Computed values

formula & case & functional & remark & largest free energy barrier at 25 °C measured from the reactants or any preceding minimum [kJ mol⁻¹] & log10 of the pseudo-first-order Eyring rate constant per bond in s⁻¹ at 25 °C and 1 mol/L etchant & log_10 of the per-bond second-order Eyring rate constant (M⁻¹ s⁻¹) at 25 °C in the dilute limit \\
\hline
the aqueous cleavage of the Si-N bond of Si(NHSiH3)2F-NHSiH3 (a cluster model of silicon nitride) by H2O2 (keeping its O-O bond) & 3 further explicit waters, etchant at 1 mol/L, associative path & ωB97M-V/SMD//B3LYP-D4 & this method missed its lab check; ωB97M-V's Si-N barriers are far below those from measured etch rates & 70.9 & 0.4 & 0.4 \\